Computed values

| compound | system | theory | remark | result |
|---|---|---|---|---|
| gas-phase reaction GeMe3(NH2) → GeMe2(NH2) + Me | - | a collision-limit estimate on PBE0-D3(BJ) | not checked against measurements | log10 of the upper limit to the high-pressure-limit rate constant (s⁻¹) at 200 °C -16.6; log10 of the upper limit to the high-pressure-limit rate constant (s⁻¹) at 300 °C -10.5; log10 of the upper limit to the high-pressure-limit rate constant (s⁻¹) at 400 °C -6.3 |
| gas-phase reaction Si(OH)(OtBu)3 → Si(OH)(OtBu)2 + OtBu | - | a collision-limit estimate on PBE0-D3(BJ) | not checked against measurements | log10 of the upper limit to the high-pressure-limit rate constant (s⁻¹) at 200 °C -33.7; log10 of the upper limit to the high-pressure-limit rate constant (s⁻¹) at 300 °C -24.1; log10 of the upper limit to the high-pressure-limit rate constant (s⁻¹) at 400 °C -17.3 |
| gas-phase reaction GaMe2(SiH3) → GaMe2 + SiH3 | - | a collision-limit estimate on ωB97M-V//PBE0-D3(BJ) | not checked against measurements | log10 of the upper limit to the high-pressure-limit rate constant (s⁻¹) at 200 °C -14.4; log10 of the upper limit to the high-pressure-limit rate constant (s⁻¹) at 300 °C -8.8; log10 of the upper limit to the high-pressure-limit rate constant (s⁻¹) at 400 °C -4.9 |
| gas-phase reaction Ni(CO)3(NCMe) → Ni(CO)2(NCMe) + CO | NCMe: acetonitrile | a collision-limit estimate on ωB97M-V//PBE0-D3(BJ) | not checked against measurements; unsure, as CCSD(T) disagrees | log10 of the upper limit to the high-pressure-limit rate constant (s⁻¹) at 200 °C 8.7; log10 of the upper limit to the high-pressure-limit rate constant (s⁻¹) at 300 °C 10.4; log10 of the upper limit to the high-pressure-limit rate constant (s⁻¹) at 400 °C 11.5 |
| gas-phase reaction ReCp(CO)2(CNMe) → ReCp(CO)(CNMe) + CO | CNMe: methyl isocyanide | a collision-limit estimate on ωB97M-V//PBE0-D3(BJ) | not checked against measurements; a ground state's spin is unsure | log10 of the upper limit to the high-pressure-limit rate constant (s⁻¹) at 200 °C -13.3; log10 of the upper limit to the high-pressure-limit rate constant (s⁻¹) at 300 °C -7.9; log10 of the upper limit to the high-pressure-limit rate constant (s⁻¹) at 400 °C -4.1 |
| gas-phase reaction PbH3 → PbH2 + H | - | a collision-limit estimate on ωB97M-V//PBE0-D3(BJ) | not checked against measurements | log10 of the upper limit to the high-pressure-limit rate constant (s⁻¹) at 200 °C 0.8; log10 of the upper limit to the high-pressure-limit rate constant (s⁻¹) at 300 °C 3.5; log10 of the upper limit to the high-pressure-limit rate constant (s⁻¹) at 400 °C 5.3 |
| gas-phase reaction WOF4(NH2Me) → WOF4 + MeNH2 | - | a collision-limit estimate on ωB97M-V//PBE0-D3(BJ) | not checked against measurements | log10 of the upper limit to the high-pressure-limit rate constant (s⁻¹) at 200 °C 5.1; log10 of the upper limit to the high-pressure-limit rate constant (s⁻¹) at 300 °C 7.3; log10 of the upper limit to the high-pressure-limit rate constant (s⁻¹) at 400 °C 8.9 |
| gas-phase reaction ZrCpI3 → ZrCpI2 + I | - | a collision-limit estimate on CCSD(T)//PBE0-D3(BJ) | not checked against measurements | log10 of the upper limit to the high-pressure-limit rate constant (s⁻¹) at 200 °C -18.2; log10 of the upper limit to the high-pressure-limit rate constant (s⁻¹) at 300 °C -12.1; log10 of the upper limit to the high-pressure-limit rate constant (s⁻¹) at 400 °C -7.9 |
| gas-phase reaction YCl3(PH3) → YCl3 + PH3 | - | a collision-limit estimate on CCSD(T)//PBE0-D3(BJ) | not checked against measurements | log10 of the upper limit to the high-pressure-limit rate constant (s⁻¹) at 200 °C 7.6; log10 of the upper limit to the high-pressure-limit rate constant (s⁻¹) at 300 °C 9.2; log10 of the upper limit to the high-pressure-limit rate constant (s⁻¹) at 400 °C 10.3 |
| gas-phase reaction SbCl2(NH2) → SbCl2 + NH2 | - | a collision-limit estimate on PBE0-D3(BJ) | not checked against measurements | log10 of the upper limit to the high-pressure-limit rate constant (s⁻¹) at 200 °C -12.6; log10 of the upper limit to the high-pressure-limit rate constant (s⁻¹) at 300 °C -7.3; log10 of the upper limit to the high-pressure-limit rate constant (s⁻¹) at 400 °C -3.7 |
| the gas-phase reaction TiCl → Ti + Cl | - | a collision-limit estimate on r2SCAN-D4//PBE0-D3(BJ) | not checked against measurements; a ground state's spin is unsure | log10 of the upper limit to the high-pressure-limit rate constant (s⁻¹) at 200 °C -39.5; log10 of the upper limit to the high-pressure-limit rate constant (s⁻¹) at 300 °C -30.1; log10 of the upper limit to the high-pressure-limit rate constant (s⁻¹) at 400 °C -23.4 |
| the gas-phase reaction GaCl3(CO) → GaCl3 + CO | - | a collision-limit estimate on r2SCAN-D4//PBE0-D3(BJ) | not checked against measurements | log10 of the upper limit to the high-pressure-limit rate constant (s⁻¹) at 200 °C 13.0 |
| the gas-phase reaction MnCp(vtms)(CO)2 → MnCp(CO)2 + SiMe3(vinyl) | vtms: vinyltrimethylsilane | a collision-limit estimate on CCSD(T)//PBE0-D3(BJ) | not checked against measurements; a ground state's spin is unsure | log10 of the upper limit to the high-pressure-limit rate constant (s⁻¹) at 200 °C 2.9; log10 of the upper limit to the high-pressure-limit rate constant (s⁻¹) at 300 °C 6.1; log10 of the upper limit to the high-pressure-limit rate constant (s⁻¹) at 400 °C 8.3 |
| gas-phase reaction Ge(tBu)4 → Ge(tBu)3 + tBu | - | a collision-limit estimate on ωB97M(2)//PBE0-D3(BJ) | not checked against measurements | log10 of the upper limit to the high-pressure-limit rate constant (s⁻¹) at 200 °C -7.1; log10 of the upper limit to the high-pressure-limit rate constant (s⁻¹) at 300 °C -2.0; log10 of the upper limit to the high-pressure-limit rate constant (s⁻¹) at 400 °C 1.5 |
| gas-phase reaction Al(allyl)3 → Al(allyl)2 + allyl | - | a collision-limit estimate on PBE0-D3(BJ) | not checked against measurements | log10 of the upper limit to the high-pressure-limit rate constant (s⁻¹) at 200 °C -8.0; log10 of the upper limit to the high-pressure-limit rate constant (s⁻¹) at 300 °C -3.2; log10 of the upper limit to the high-pressure-limit rate constant (s⁻¹) at 400 °C 0.1 |
| gas-phase reaction Pb(NMe2)3 → Pb(NMe2)2 + NMe2 | - | a collision-limit estimate on ωB97M(2)//PBE0-D3(BJ) | not checked against measurements; at the collision or kT/h limit | log10 of the upper limit to the high-pressure-limit rate constant (s⁻¹) at 200 °C 13.0; log10 of the upper limit to the high-pressure-limit rate constant (s⁻¹) at 300 °C 13.1 |
| gas-phase reaction Al(acnac)3 → Al(acnac)2 + acnac | acnac: 4-methylamino-3-penten-2-onato | a collision-limit estimate on r2SCAN-D4//PBE0-D3(BJ) | not checked against measurements; the program warned about an electronic state | log10 of the upper limit to the high-pressure-limit rate constant (s⁻¹) at 200 °C -17.4; log10 of the upper limit to the high-pressure-limit rate constant (s⁻¹) at 300 °C -10.4; log10 of the upper limit to the high-pressure-limit rate constant (s⁻¹) at 400 °C -5.6 |
| gas-phase reaction Ga(hfac)3 → Ga(hfac)2 + hfac | hfac: hexafluoroacetylacetonato | a collision-limit estimate on ωB97M-V//PBE0-D3(BJ) | not checked against measurements | log10 of the upper limit to the high-pressure-limit rate constant (s⁻¹) at 200 °C -22.5; log10 of the upper limit to the high-pressure-limit rate constant (s⁻¹) at 300 °C -14.8; log10 of the upper limit to the high-pressure-limit rate constant (s⁻¹) at 400 °C -9.3 |
| gas-phase reaction Si(CH2Ph)(NMe2)3 → Si(NMe2)3 + CH2Ph | - | a collision-limit estimate on ωB97M(2)//PBE0-D3(BJ) | not checked against measurements | log10 of the upper limit to the high-pressure-limit rate constant (s⁻¹) at 200 °C -17.3; log10 of the upper limit to the high-pressure-limit rate constant (s⁻¹) at 300 °C -10.6; log10 of the upper limit to the high-pressure-limit rate constant (s⁻¹) at 400 °C -5.9 |
| the gas-phase reaction PtCl2(PMe3)2 → PtCl2(PMe3) + PMe3 | - | a collision-limit estimate on CCSD(T)//PBE0-D3(BJ) | not checked against measurements | log10 of the upper limit to the high-pressure-limit rate constant (s⁻¹) at 200 °C -3.3; log10 of the upper limit to the high-pressure-limit rate constant (s⁻¹) at 300 °C 0.6; log10 of the upper limit to the high-pressure-limit rate constant (s⁻¹) at 400 °C 3.4 |
| gas-phase reaction [La(tBu)3]2 → 2 La(tBu)3 | - | a collision-limit estimate on ωB97M-V//PBE0-D3(BJ) | not checked against measurements | log10 of the upper limit to the high-pressure-limit rate constant (s⁻¹) at 200 °C 1.7; log10 of the upper limit to the high-pressure-limit rate constant (s⁻¹) at 300 °C 5.3; log10 of the upper limit to the high-pressure-limit rate constant (s⁻¹) at 400 °C 7.8 |
| gas-phase reaction WMeF5 → WF5 + Me | - | a collision-limit estimate on PBE0-D3(BJ) | not checked against measurements | log10 of the upper limit to the high-pressure-limit rate constant (s⁻¹) at 200 °C -3.0; log10 of the upper limit to the high-pressure-limit rate constant (s⁻¹) at 300 °C 0.7; log10 of the upper limit to the high-pressure-limit rate constant (s⁻¹) at 400 °C 3.3 |
| gas-phase reaction SeH(hmds) → SeH + hmds | hmds: bis(trimethylsilyl)amido | a collision-limit estimate on ωB97M(2)//PBE0-D3(BJ) | not checked against measurements | log10 of the upper limit to the high-pressure-limit rate constant (s⁻¹) at 200 °C -10.2; log10 of the upper limit to the high-pressure-limit rate constant (s⁻¹) at 300 °C -5.2; log10 of the upper limit to the high-pressure-limit rate constant (s⁻¹) at 400 °C -1.7 |
| gas-phase reaction BMe2(OSiMe3) → BMe2 + OSiMe3 | - | a collision-limit estimate on r2SCAN-D4//PBE0-D3(BJ) | not checked against measurements | log10 of the upper limit to the high-pressure-limit rate constant (s⁻¹) at 200 °C -45.1; log10 of the upper limit to the high-pressure-limit rate constant (s⁻¹) at 300 °C -33.8; log10 of the upper limit to the high-pressure-limit rate constant (s⁻¹) at 400 °C -25.8 |
| the gas-phase reaction Pt(EtCp)Me3 → Pt(EtCp)Me2 + Me | - | a collision-limit estimate on r2SCAN-D4//PBE0-D3(BJ) | not checked against measurements | log10 of the upper limit to the high-pressure-limit rate constant (s⁻¹) at 200 °C -2.9; log10 of the upper limit to the high-pressure-limit rate constant (s⁻¹) at 300 °C 0.9; log10 of the upper limit to the high-pressure-limit rate constant (s⁻¹) at 400 °C 3.6 |
| gas-phase reaction Re(CF3)(CO)5 → Re(CF3)(CO)4 + CO | - | a collision-limit estimate on ωB97M(2)//PBE0-D3(BJ) | not checked against measurements | log10 of the upper limit to the high-pressure-limit rate constant (s⁻¹) at 200 °C -1.9; log10 of the upper limit to the high-pressure-limit rate constant (s⁻¹) at 300 °C 1.5; log10 of the upper limit to the high-pressure-limit rate constant (s⁻¹) at 400 °C 3.9 |
| gas-phase reaction TiI2 → TiI + I | - | a collision-limit estimate on ωB97M(2)//PBE0-D3(BJ) | not checked against measurements | log10 of the upper limit to the high-pressure-limit rate constant (s⁻¹) at 200 °C -23.4; log10 of the upper limit to the high-pressure-limit rate constant (s⁻¹) at 300 °C -16.5; log10 of the upper limit to the high-pressure-limit rate constant (s⁻¹) at 400 °C -11.6 |
| gas-phase reaction ZnCl(StBu) → ZnCl + StBu | - | a collision-limit estimate on ωB97M(2)//PBE0-D3(BJ) | not checked against measurements | log10 of the upper limit to the high-pressure-limit rate constant (s⁻¹) at 200 °C -18.6; log10 of the upper limit to the high-pressure-limit rate constant (s⁻¹) at 300 °C -12.2; log10 of the upper limit to the high-pressure-limit rate constant (s⁻¹) at 400 °C -7.6 |
| gas-phase reaction Nb(SiH3)F4 → NbF4 + SiH3 | - | a collision-limit estimate on r2SCAN-D4//PBE0-D3(BJ) | not checked against measurements | log10 of the upper limit to the high-pressure-limit rate constant (s⁻¹) at 200 °C -1.9; log10 of the upper limit to the high-pressure-limit rate constant (s⁻¹) at 300 °C 1.4; log10 of the upper limit to the high-pressure-limit rate constant (s⁻¹) at 400 °C 3.8 |
| gas-phase reaction ScCl3(OMe2) → ScCl3 + Me2O | - | a collision-limit estimate on ωB97M(2)//PBE0-D3(BJ) | not checked against measurements | log10 of the upper limit to the high-pressure-limit rate constant (s⁻¹) at 200 °C 1.0; log10 of the upper limit to the high-pressure-limit rate constant (s⁻¹) at 300 °C 3.9; log10 of the upper limit to the high-pressure-limit rate constant (s⁻¹) at 400 °C 5.9 |
| the gas-phase reaction ZnMe(OCH2CF3) → ZnMe + OCH2CF3 | - | a collision-limit estimate on r2SCAN-D4//PBE0-D3(BJ) | not checked against measurements | log10 of the upper limit to the high-pressure-limit rate constant (s⁻¹) at 200 °C -22.8; log10 of the upper limit to the high-pressure-limit rate constant (s⁻¹) at 300 °C -15.6; log10 of the upper limit to the high-pressure-limit rate constant (s⁻¹) at 400 °C -10.5 |
| gas-phase reaction InCl3(py) → InCl3 + pyridine | py: pyridine | a collision-limit estimate on PBE0-D3(BJ) | not checked against measurements | log10 of the upper limit to the high-pressure-limit rate constant (s⁻¹) at 200 °C 3.2; log10 of the upper limit to the high-pressure-limit rate constant (s⁻¹) at 300 °C 5.8; log10 of the upper limit to the high-pressure-limit rate constant (s⁻¹) at 400 °C 7.6 |